1. orthorhombic YIrSn2 in Cmcm: DFT (r2SCAN) electric field gradient Vzz at Y -7.10 ×10²¹ V/m², η of the EFG at Y 0.86, electric field gradient Vzz at Sn 14.6 ×10²¹ V/m², η of the EFG at Sn 0.46